At the r²SCAN level, Na3Ca2RhO6 [C2/m, #12] shows a mean local plus induced spin moment per Rh atom of 2 μ_B.
At the r²SCAN level, Yb5Ge3 [P63/mcm] shows an E_form of -0.77 eV/atom.
At the r²SCAN level, Y3PtGa3Ge2 [P-62m, #189] shows a Fermi-level DOS projected onto Y 4d orbitals (per eV per Y atom) of 0.53, a Fermi-level DOS projected onto Pt 5d orbitals (per eV per Pt atom) of 0.32, a Fermi-level DOS projected onto Ga 4s orbitals (per eV per Ga atom) of 0.090, a Fermi-level DOS projected onto Ga 4p orbitals (per eV per Ga atom) of 0.23, a Fermi-level DOS projected onto Ge 4s orbitals (per eV per Ge atom) of 0.061 and a Fermi-level DOS projected onto Ge 4p orbitals (per eV per Ge atom) of 0.12.
At the r²SCAN level, Ca2N2F [C2/c, #15] shows a small-sphere absorption in water over the 400–700 nm range of 15 μm²/μm³ and a small-sphere absorption in water over the 700–1350 nm range of 19 μm²/μm³.